DFT results

cubic zirconium vanadium carbide Zr3V3C [Fd-3m], Sn_V defect (site 2 of 2), 1 in 12 by DFT (PBEsol) → N(E) within ~0.4 eV of E_F 1.172 states/eV per atom
monoclinic Bi2Ge2O7 [C2/m], (110) surface, 5.7 Å film by DFT (PBEsol) → ionisation energy 6.56 eV
SrCaGaSi [Amm2], W substituting for Ca, 1 in 7 by PET-OMAD-S (machine-learned potential) → ΔE_sub 3.77 eV
hexagonal iron aluminum germanide Fe3Al2Ge [P63/mmc], (10-10) surface, 4.2 Å film by DFT-LDA → N(E) within ~0.2 eV of E_F 1.031 states/eV per atom, electron spin polarization in an energy window around E_F -72.17 %, maximum local spin moment 2.695 Bohr magnetons
hexagonal NaBC [P63/mmc], (11-20) surface, 4.2 Å film by DFT (PBEsol) → surface energy 1.84 J/m^2
tetragonal indium bismuth telluride In3BiTe4 [I4/mmm], (100) surface, 9.4 Å film by DFT (PBEsol) → surface energy 0.28 J/m^2
triclinic hafnium zirconium titanium sulfide HfZr2TiS8 [P1], Br_S defect (site 8 of 8), 1 in 16 by HSE06+D3(BJ) (remark: doubtful) → calculated maximum gap around the Fermi energy 0.948 eV
BaAgSi [P213], (001) surface, 13.6 Å film by DFT-LDA → electron work function 3.50 eV
monoclinic In2S2Se [C2/c], (001) surface, 6.0 Å film by DFT (r2SCAN) → ionisation energy 5.96 eV
tetragonal molybdenum cobalt nickel silicide MoCoNi2Si5 [I-4m2], (100) surface, 7.5 Å film by HISS (remark: doubtful: it includes the strain energy of another functional's geometry) → surface energy 1.96 J/m^2
tetragonal intermetallic VRuNiGa [I-4m2], (100) surface, 5.7 Å film by hybrid DFT (HSE06) (remark: doubtful: it includes the strain energy of another functional's geometry) → surface energy 2.71 J/m^2
monoclinic ZrVO4F [C2/m], Hf_V defect, 1 in 4 by v2-sregTM → total magnetic moment per cell 1.006 Bohr magnetons, maximum local spin moment 0.363 Bohr magnetons
trigonal intermetallic IrCo4Pt [P-3m1], (10-10) surface, 6.8 Å film by hybrid DFT (HSE06) → N(E) within ~0.2 eV of E_F 0.333 states/eV per atom, electron spin polarization in an energy window around E_F -12.12 %, maximum local spin moment 2.404 Bohr magnetons
rhombohedral cobalt platinum fluoride CoPtF6 [R-3] by WC → maximum local spin moment 2.655 Bohr magnetons
Pb2SeO4F2 [C2/c] by hybrid DFT (HSE06) → calculated maximum gap around the Fermi energy 4.890 eV, calculated electronic gap between occupied and empty levels 4.890 eV
monoclinic TiS2I2 [C2/m], atomically thin sheet, 2 layers by DFT-LDA → ionisation energy 5.97 eV